Computed values

RPBE run on Co3Cr3Ir2 (P-6m2, no. 187), Mo replacing Co, site fraction 1/9 (remark: doubtful: the average over energy may be far from the value at the Fermi level itself, and can even change the other way) finished: density of states within about 0.4 eV of the Fermi level = 1.088 states/eV per atom
DFT-r2SCAN run on BiMg (P-6m2, no. 187), Au replacing Bi, (0001)-oriented, in-plane biaxial strain of +1%, 1 of 18 sites doped finished: density of states within about 0.4 eV of the Fermi level = 0.475 states/eV per atom